Computed values

rev-vdW-DF2 run on Ga₃B₅N₆As₂ [Pmm2, #25] finished: D(E) averaged from about 0.4 eV below to about 0.4 eV above E_F = 0.224 states/eV per atom
r²SCAN run on Lu2SSe2 [Immm], +2% uniaxial strain along [001] finished: longest Lu bond length in the first coordination shell = 2.794 Å, average strain perpendicular to the loading direction = -0.288 %
PET-MAD-S 1.6 (machine-learned potential) run on Pt₁₀InPb [Pmmm, #47] finished: heat of formation = -0.2 eV/atom
r²SCAN run on CoPt₆Fe₅ [Cmmm, #65] finished: D(E) averaged from about 0.4 eV below to about 0.4 eV above E_F = 0.540 states/eV per atom, spin polarization around the Fermi energy = -46.64 %, largest single-site spin moment (m_max) = 3.285 μ_B